Computed values

With PBEsol+DMFT, we obtain for Hf2RhGa (space group P4/mmm, tetragonal) a largest screened d-shell local moment in the paramagnetic phase of 0.067 Bohr magnetons, a largest equal-time local magnetic moment of any d shell of 1.247 Bohr magnetons and a quasiparticle mass renormalisation of 1.032.
With PBEsol+DMFT, we obtain for Co4CuAgAl2 (space group Cmmm, orthorhombic) (+3% biaxial strain parallel to (001)) a largest screened d-shell local moment in the paramagnetic phase of 1.019 Bohr magnetons, a largest equal-time local magnetic moment of any d shell of 1.621 Bohr magnetons and a quasiparticle mass renormalisation of 3.320.
With PBEsol+DMFT, we obtain for CaCdCu4O6 (space group Pmm2, orthorhombic) a largest screened d-shell local moment in the paramagnetic phase of 0.829 Bohr magnetons and a largest equal-time local magnetic moment of any d shell of 0.934 Bohr magnetons.
Calculations on MnTiF6 (manganese hexafluorotitanate) (space group Fm-3m, cubic) (+2% strain applied along the [111] axis) with PBEsol+DMFT yield a largest screened d-shell local moment in the paramagnetic phase of 4.907 Bohr magnetons and a largest equal-time local magnetic moment of any d shell of 4.916 Bohr magnetons.
With PBEsol+DMFT, we obtain for Hf2NbSi (space group P4/mmm, tetragonal) (in the unit cell of Hf2NbGa) a largest screened d-shell local moment in the paramagnetic phase of 0.135 Bohr magnetons, a largest equal-time local magnetic moment of any d shell of 1.726 Bohr magnetons and a quasiparticle mass renormalisation of 1.054.
With PBEsol+DMFT, we obtain for FeN4 (iron tetranitride) (space group P-1, triclinic) a largest screened d-shell local moment in the paramagnetic phase of 0.253 Bohr magnetons, a largest equal-time local magnetic moment of any d shell of 1.331 Bohr magnetons and a quasiparticle mass renormalisation of 1.424.
With PBEsol+DMFT, we obtain for RbMoTeO6 (space group P312, trigonal) (-1% strain applied along the [0001] axis) a largest screened d-shell local moment in the paramagnetic phase of 0.375 Bohr magnetons, a largest equal-time local magnetic moment of any d shell of 1.594 Bohr magnetons and a quasiparticle mass renormalisation of 1.591.
With PBEsol+DMFT, we obtain for HfTiP (space group P-62m, hexagonal) a largest screened d-shell local moment in the paramagnetic phase of 0.190 Bohr magnetons, a largest equal-time local magnetic moment of any d shell of 1.633 Bohr magnetons and a quasiparticle mass renormalisation of 1.130.
With PBEsol+DMFT, we obtain for KNaLiVSe4 (space group I-4) a largest screened d-shell local moment in the paramagnetic phase of 0.044 Bohr magnetons and a largest equal-time local magnetic moment of any d shell of 1.715 Bohr magnetons.
Calculations on TiSn2O6 (space group P-31m, trigonal) with PBEsol+DMFT yield a largest screened d-shell local moment in the paramagnetic phase of 0.021 Bohr magnetons and a largest equal-time local magnetic moment of any d shell of 1.132 Bohr magnetons.
Calculations on MnCoRhSn (space group Pmmm) with PBEsol+DMFT yield a largest screened d-shell local moment in the paramagnetic phase of 3.733 Bohr magnetons and a largest equal-time local magnetic moment of any d shell of 3.855 Bohr magnetons.
Calculations on TiVGe (space group I4/mmm, tetragonal) (-0.5% strain applied along the [100] axis) with PBEsol+DMFT yield a largest screened d-shell local moment in the paramagnetic phase of 0.183 Bohr magnetons, a largest equal-time local magnetic moment of any d shell of 1.853 Bohr magnetons and a quasiparticle mass renormalisation of 1.242.